Task: estimate the PET-OMat-S (machine-learned potential) result for cubic potassium tantalum telluride (K3TaTe4) in I-43m.
Answer: lowest zone-center optical phonon frequency (negative if imaginary) 47.46 cm^-1

Q: What does r²SCAN+rVV10 give for hexagonal zirconium molybdenum selenide (ZrMoSe4) in P-6m2 (with the lattice vectors of TiMoSe4)?
A: The lowest zone-center optical phonon frequency (negative if imaginary) is 23.64 cm^-1.